Calculated properties

1. Ca4NSbBr2 in I-4m2, P = 3 GPa: optB86b-vdW electron effective mass m* 0.38 m_e
2. orthorhombic ZnGeN2 in Pna21, -2% biaxial strain in the (001) plane: PBE+D3 electron effective mass m* 0.18 m_e